Calculated properties

## bare Mo(110), MoCl5 adsorbed on a full inhibitor layer of isopropanol (bound by iPrOH → C3H7O* + ½ H2; 3.9 per nm²), less one molecule per cell,, 1.54 nm² cell
r2SCAN+rVV10 results
remark: the inhibitors move aside, over an unknown barrier
shortest Mo(molecule)–Mo(surface) distance: 2.54 Å
precursor Mo height above the top non-hydrogen atom of the undisturbed layer: -1.6 Å
sum of the Bader net atomic charges over the adsorbed molecule: -2.25 e